DFT results

crystal of GaN with magnesium doping of 10^17 per cm³, thermally annealed at 800 °C following 1250 °C growth at anion share 1 under hydrogen at 10^−2 bar; VASP (PBEsol) (remark: hydrogen from H2 or its compound with the anion, whichever gives it the lower chemical potential); acceptor level 0.218 eV
CuScO2, doped with 10^20.2 cm⁻³ Mg, grown at 1100 °C with anion share 0.7 and copper share 0.5; VASP (PBEsol); acceptor level 0.256 eV
Nb-doped WSe2 (10^20.56 cm⁻³) grown at 800 °C with an anion share of 0.3; HSE06 with charged-cell correction; acceptor level 0.139 eV
crystal of GeO2 with gallium doping of 10^19 per cm³, thermally annealed at 750 °C following 800 °C growth at anion share 1 under hydrogen at 10^−1 bar; VASP (PBEsol with hybrid band edges) (remark: hydrogen from H2 or its compound with the anion, whichever gives it the lower chemical potential); acceptor level 0.178 eV
aluminum-doped 4H-SiC with a doping concentration of 10^17.2 cm⁻³, grown at 1200 °C and anion share 1; HSE06 with charged-cell correction; acceptor level 0.213 eV
ZnO doped to 10^20.3 cm⁻³ with lithium and grown at 1300 °C in 10^0 bar of hydrogen with the anion chemical potential a fraction 0.95 of the way from the anion-poor to the anion-rich limit; HSE (33% exact exchange) with charged-cell correction (remark: hydrogen from H2 or its compound with the anion, whichever gives it the lower chemical potential); acceptor level 0.499 eV
CuGaSe2, doped with 10^19.4 cm⁻³ Zn, grown at 375 °C with anion share 1 and copper share 1; our DFT code (r2SCAN); acceptor level 0.0408 eV
Cu2O, doped with 10^20.63 cm⁻³ Mg, grown at 1100 °C with anion share 0.53 and 10^−2 bar of hydrogen, annealed at 775 °C; our DFT code (r2SCAN) (remark: hydrogen from H2 or its compound with the anion, whichever gives it the lower chemical potential); acceptor level 0.145 eV